First-principles data

At the r2SCAN level, ordered Sc0.5In0.25Al0.25N (Pm) shows a shortest distance from In to its first shell of neighbours of 2.160 Å and a longest distance from In to its first shell of neighbours of 2.213 Å.